Computed values

DFT (PBEsol) run on tetragonal SrRhGa6 [P4/mmm] finished: compression modulus = 77 GPa
DFT (PBEsol) run on orthorhombic SrAg2GeS4 [I222] finished: calculated direct band gap = 0.407 eV
DFT (PBEsol) run on tetragonal LaBi2O4Br [P4/mmm] (remark: without LO-TO splitting) finished: top zone-centre optical mode = 499 cm⁻¹
PBEsol+DMFT run on tetragonal SrRuP [P4/nmm], -1.6% biaxial strain in the (001) plane finished: largest lasting magnetic moment of any d shell in the paramagnetic regime = 0.026 μB, largest instantaneous d-electron local moment = 1.419 μB, mass enhancement m*/m = 1.060
hybrid DFT (HSE06) run on triclinic Cu2TlAlSe3S [P1] finished: average volume per atom = 22.9 Å³/atom
DFT (PBEsol) run on orthorhombic PdAuAgIn [Pmmm], on the lattice of PdAuCuIn finished: average DOS within approximately ±0.2 eV of the Fermi level = 0.361 states/eV per atom, average electron speed at the Fermi level = 7.871 10⁵ m/s, Drude ħω_p (rms average over x, y and z) = 7.118 eV, ρ0λ averaged over transport directions = 9.670 10⁻¹⁶ Ω m²
r²SCAN+D3(BJ)-ATM run on monoclinic YScGe2O7 [C2] finished: E_form = -2.84 eV/atom
DFT (PBEsol) run on stannite Cu2CdGeSe4 [I-42m], +1.6% uniaxial strain along [100], other dimensions held finished: strain-induced change in total energy = 1.556 meV atom⁻¹, uniaxial stress σ (positive in tension) = 1.371 GPa
PBE0 run on CaS3 [Aea2], -2.25% biaxial strain in the (001) plane, other dimensions held finished: calculated direct band gap = 2.562 eV
DFT (r2SCAN) run on cubic Sr2Sn [Fm-3m] finished: E_form = -0.74 eV/atom
hybrid DFT (HSE06) run on Mg2Y3Hf [P4/mmm] finished: average volume per atom = 27.7 Å³/atom
hybrid DFT (HSE06) run on Ti3In [I4/mmm], -1% uniaxial strain along [001] finished: calculated band gap Eg = 0.00 eV
PET-OMAD-S (machine-learned potential) run on tetragonal Cu2AlInSe4 [I-4] finished: modulus of rigidity (Hill average) = 22.73 GPa, E_VRH = 61.03 GPa, frequency of the highest optical mode at Γ in the computed cell = 334.2 cm⁻¹, formation energy referenced to the I-42d phases of CuInSe2 and CuAlSe2 = 3.398 meV atom⁻¹, Poisson's ratio νH in the Hill approximation = 0.343, vL (polycrystal) = 4.210 km s⁻¹
DFT (r2SCAN) run on V5Pd [P4/mmm], on the lattice of Ti5Pd finished: average DOS within approximately ±0.2 eV of the Fermi level = 1.357 states/eV per atom
DFT (PBEsol) run on KNaTeCl6 [P312] (remark: doubtful) finished: hole conductivity effective mass (directional harmonic mean) = 3.420 mₑ
PET-MAD-S 1.6+D3(BJ) (machine-learned potential) run on InAl3Te4 [P63mc] finished: lowest zone-center optical phonon frequency (negative if imaginary) = 11.98 cm⁻¹